Computed values

diplatinum silicide (Pt2Si) in P31m, Fe-for-Pt substitution (11-fold site), 1 in 18; PBEsol; cell length a: 6.432 Å; c: 3.585 Å; average bond length at the dopant site (11 nearest neighbors): 2.770 Å; ΔV/V (per-atom volumes): -0.472 %
Hf2IrNi3Si4 in P-4m2, vanadium-for-Hf substitution, 1 in 8; r2SCAN; cell length a: 3.724 Å; c: 9.876 Å; average bond length at the dopant site (16 nearest neighbors): 2.966 Å; ΔV/V (per-atom volumes): -0.405 %
AlB2-type MgB2 in P6/mmm, Bi substituting for Mg, 12.5% Bi; r2SCAN; cell length a: 3.101 Å; c: 3.618 Å; average bond length at the dopant site (12 nearest neighbors): 2.630 Å; ΔV/V (per-atom volumes): 5.208 %
ScFe4P2 in P42/mnm, Cu-for-Fe substitution, 1 in 16; r2SCAN; cell length a: 7.186 Å; c: 3.540 Å; average bond length at the dopant site (9 nearest neighbors): 2.514 Å; ΔV/V (per-atom volumes): -0.109 %